With a mean-field microkinetic model on r2SCAN+rVV10//rev-vdW-DF2 (worse than guessing on published processes), we obtain for thermal ALD of CuAl2 on Al-terminated θ-CuAl2(001) from Cu(acac)2, then Al(CH3)3 (doses: 10 Pa for 2 s then 100 Pa for 10 s, with 5 s purges, acac: acetylacetonate) (remark: this model missed its lab check; the precursor already loosens a ligand as it lands; the model has no sink for the precursor's carbon, so any that stays limits growth; saturation is unsure, as dense layers rebuild the surface; the cycles deposit an excess of the co-reactant's metal, with solid Al2O3 favoured; the co-reactant alone keeps depositing its own metal) a net number of Al atoms deposited per unit area per cycle at 400 °C of 68 atoms/nm² and a net number of Cu atoms deposited per unit area per cycle at 400 °C of 0.00 atoms/nm².
With a mean-field microkinetic model on RPBE//rev-vdW-DF2 (worse than guessing on published processes), we obtain for thermal ALD of CoAl on the Al/Co termination of CoAl(110) with Co(acac)2 in the first half-cycle and AlH(CH3)2 in the second (doses: 10 Pa for 2 s then 100 Pa for 10 s, with 5 s purges, acac: acetylacetonate) (remark: this model missed its lab check; the model has no sink for the precursor's carbon, so any that stays limits growth; no growth of CoAl, with solid C favoured; that may be false, as this functional puts deposition too far uphill; not yet steady) a net number of Al atoms deposited per unit area per cycle at 300 °C of 0.028 atoms/nm², a net number of Co atoms deposited per unit area per cycle at 300 °C of 0.00 atoms/nm², a net number of Al atoms deposited per unit area per cycle at 400 °C of 0.026 atoms/nm² and a net number of Co atoms deposited per unit area per cycle at 400 °C of 0.00 atoms/nm².